First-principles data

## TlNiCl₃ (space group P6₃/mmc, hexagonal)
HSE06 results
theoretical E_g^dir: 3.83 eV

## CrSbTe (space group Pca2₁, orthorhombic)
r2SCAN+rVV10 results
theoretical E_g^dir: 0.84 eV

## AgHgGaSe₃ (space group C222₁, orthorhombic)
HSE06 results
theoretical E_g^dir: 1.53 eV

## Li₄Pd₅O₁₂ (space group C2/c, monoclinic)
HSE06 results
theoretical E_g^dir: 2.54 eV

## Na₂CaHfH₈ (space group I-4, tetragonal)
HSE06 results
theoretical E_g^dir: 4.11 eV

## Cs3TlV2O6F2 (space group P-3m1)
HSE06 results
theoretical E_g^dir: 4.65 eV

## Cu₂Al₂SeS₃ (space group C2, monoclinic)
HSE06 results
theoretical E_g^dir: 2.88 eV

## Li₃NbS₄ (space group I-42m, tetragonal)
HSE06 results
theoretical E_g^dir: 3.63 eV
theoretical density: 2.31 g/cm³
energy relative to competing phases: 27 meV/atom
observed: Li3NbS4 (rock salt): density = 2.92 g/cm³ (powder, mechanochemically prepared, may contain amorphous phase, gas pycnometry)